an O vacancy near the interface of amorphous Y2O3 on amorphous SiO2, 4.3 Å into the amorphous Y2O3 from interface 1, at a site bonded to 3 Y
functional: HSE06
remark: one site in one model; this method missed its lab check
A_iso(89Y) of the atom with the highest spin population, q = +1: -78.6 MHz